formula; symmetry; case; theory; remark; result
H-covered InP(110) at a coverage of 4.1 H atoms/nm², starting from the clean surface; -; simulation cell with a 1.47 nm² cross-section parallel to the surface; r2SCAN+rVV10; from a provisional projection; "mean H-P ICOHP (added H bonded to 1 P) -6.39 eV; mean H-P bond order ICOBI (added H bonded to 1 P) 0.96"
gaseous MgCl(OMe); -; name: chloro(methoxo)magnesium; ωB97M-V//ωB97X-D3(BJ); not checked against measurements; "vertical ionization energy 9.96 eV; adiabatic ionization energy 9.46 eV; vertical electron affinity 0.12 eV; adiabatic electron affinity 0.58 eV; anion vertical detachment energy 1.44 eV"
clean C54-TiSi2(001) slab; -; "surface Si atom (bonded to 2 Si and 4 Ti, and to Zr of the adsorbate; 0.1 Å below the adsorbate-free surface's top heavy atom; one of 2 alike) beside intact adsorbed ZrCl4, areal coverage of 0.64 per square nanometer"; r2SCAN ΔSCF on r2SCAN+rVV10 geometries; "its lab check passed, but had no case like this; the thin slab distorts; the surface is metastable, as it has a lower form; partly dissociated, with a bond stretched by over 18%"; "core-level Si 2p3/2 binding energy (from the Fermi level, calibrated to one measured line) 98.89 eV; core-level Si 2p3/2 binding-energy shift (relative to the substrate's own line) -0.08 eV; initial-state part of the Si 2p3/2 shift (relative to the substrate's own line) -0.08 eV; final-state (screening) part of the Si 2p3/2 shift (relative to the substrate's own line) 0.00 eV"
gas-phase reaction Ta2Br10 → 2 TaBr5; -; -; rev-vdW-DF2//PBE0-D3(BJ); not checked against measurements; dissociation enthalpy at 298 K 43.1 kJ/mol
gas-phase electron-impact dissociative ionization SnClI + e⁻ → I⁺ + SnCl + 2e⁻; -; -; PBE0-D3(BJ)//ωB97X-D3(BJ); not checked against measurements; thermochemical threshold energy at 0 K 13.12 eV
Si(110) covered by a monolayer of hydrogen (one atom bound to each uppermost Si); -; reaction Si-H* + SiMe3(NMe2) → Si-SiMe3* + HNMe2 (SiMe3(NMe2) = (dimethylamino)trimethylsilane), 1.25 nm² slab cell, gas phase at 10 Pa; transition-state theory on rev-vdW-DF2//r2SCAN+rVV10; "this method missed its lab check on sticking probabilities; a higher saddle may lie on the way; the saddle covers only part of the step"; "log10 of the net rate per site in s⁻¹, ignoring competing reactions (150 °C) -18.9; log10 of the net rate per site in s⁻¹, ignoring competing reactions (250 °C) -15.8; log10 of the net rate per site in s⁻¹, ignoring competing reactions (350 °C) -13.7; log10 of the net rate per site in s⁻¹, ignoring competing reactions (450 °C) -12.1"
the aqueous cleavage of the Si-N bond of Si(NH2)3-NHSiF3 (a cluster model of silicon nitride) by H3PO4; -; 3 further explicit waters, etchant at 1 mol/L, an alternative to the lowest path found, associative path; PBE0-D3(BJ)/SMD//B3LYP-D4; "this method missed its lab check; ωB97M-V's Si-N barriers are far below those from measured etch rates"; Gibbs energy barrier at 25 °C (largest rise from the reactants or any minimum reached first) 116.7 kJ/mol
HfO2:Ti (Pca2₁, Ti on 12.5% of cation sites); -; fully relaxed, single Hf28Ti4O64 SQS; r2SCAN+rVV10; -; "density 9.909 g/cm³; effective polar phonon frequency 292 cm-1"
bare W(110); -; "MoO2Cl2 adsorbed on a full inhibitor layer of dichlorodimethylsilane (bound by SiMe2Cl2 → SiC2H6* + 2 Cl*; 2.0 per nm²), 1.48 nm² cell"; transition-state theory on r2SCAN+rVV10; "not checked against measurements; the inhibitors move aside, over an unknown barrier; with estimated vibrations"; "Arrhenius activation energy of molecular desorption (400 °C) 2.99 eV; log10 of the prefactor of molecular desorption in s⁻¹ (400 °C) 18.0; log10 of the rate constant of molecular desorption in s⁻¹ (250 °C) -10.8; log10 of the rate constant of molecular desorption in s⁻¹ (400 °C) -4.4; log10 of the rate constant of molecular desorption in s⁻¹ (550 °C) -0.3"
amorphous In2O3 with an amorphous HfO2 overlayer; -; "In atom (bonded to 7 O at 2.20 to 2.40 Å; 4.6 Å into the amorphous In2O3 from the interface) in a stack"; hybrid DFT (HSE06); one small model of the interface; intrinsic-atomic-orbital (IAO) charge of In (ground state) 1.22 e
the reaction CH2NH* → CH2* + NH* on Co(0001); -; -; rev-vdW-DF2; -; "C-N distance in the transition state (breaking bond) 1.86 Å; magnitude of the transition state's imaginary frequency (rigid slab) 578 cm-1; net Bader charge on the adsorbate in the transition state -0.83 e; zero-point correction to the forward barrier -0.10 eV"
2H-MoS2; -; point defect Er_Mo; r2SCAN+rVV10; -; "Bader charge of the Er atom (defect charge 0) 1.67 e; Bader charge of the Er atom (defect charge -2) 1.63 e; Bader charge of the Er atom (defect charge -3) 1.61 e"
single Cu adatom on the adsorbate-free W-terminated WC(0001) face; -; -; rev-vdW-DF2; the same calculation in r2SCAN+rVV10 missed its lab check on metal adatoms; adsorption energy from the free atom (negative if bound) -3.391 eV
additional ruthenium atom in the amorphous Al2SiO5 matrix; -; q = 0, mean over supercells; DFT (r2SCAN); "not checked against measurements; a learned potential made the glass; an electronic state is unsure"; barrier to migrate 10 Å from its lowest site 2.94 eV
RuAl; Pm-3m; interstitial He, most stable site, He next to 2 Ru and 4 Al; DFT (r2SCAN); -; "Bader charge of He -0.17 e; Bader volume of He 3.8 Å³"
amorphous organosilicate dielectric (SiCOH) averaging 0.67 methyl groups per silicon atom (simulated as Si27C18O45H54); -; one HF molecule, most favorable site in one cell, center to nearest glass atom 2.37 Å before insertion, shortest contact after insertion 1.61 Å for H–O; PBE0-D3(BJ) on r2SCAN+rVV10 geometries; "not checked against measurements; the glass is a bond-switching model"; solution energy (from the free gas, negative if bound) -0.49 eV